DFT results

formula & system & theory & remark & common logarithm of the reaction probability per surface collision from the gas phase at 300 °C, layer blocking not included \\
\hline
the reaction MoO2Br2* → MoOBr2* + O* on Mo(110) precovered with 5.3 Br per nm² & 1.12 nm² cell & harmonic transition-state theory on RPBE//rev-vdW-DF2 & the saddle has no imaginary mode on a rigid slab; the layer rearranges into a higher form than its reference, and a lower one may exist; may be too fast, as any rise to the separated fragments isn't counted & 0.0 \\